Calculated properties

Formula  Symmetry  Theory  Remark  max. atomic moment [μB]  Saturation magnetic polarisation J<sub>s</sub> [T]  Magnitude of the spin polarisation of the Fermi-level density of states [%]  Energy change from FM to the most stable non-FM ordering [meV per magnetic atom]
Mn3Ni7  C2/m  r²SCAN  the magnetic order is undecided  3.58  1.59  30  3